Calculated properties

| Formula | Space group | System | Method | Result |
|---|---|---|---|---|
| In$_4$PAs$_3$ | Pmm2 | - | DFT (PBEsol) | cell volume per atom 27.5 Å3/atom |
| Ni$_9$PtFeMn | P4mm | (110) biaxial strain, ε = -2.4% | MACE-MPA-0 (machine-learned potential) | strain energy per atom 16.97 meV/atom; average in-plane stress (σ$_{xx}$ + σ$_{yy}$)/2 (tensile > 0) -9.937 GPa |
| ZnGeO$_2$ | C2/m | - | rev-vdW-DF2 | calculated band gap 0.87 eV |
| NbTaN$_2$ | P3m1 | +1% [11$\bar{2}$0] uniaxial strain | DFT (PBEsol) | cell volume per atom 10.5 Å3/atom |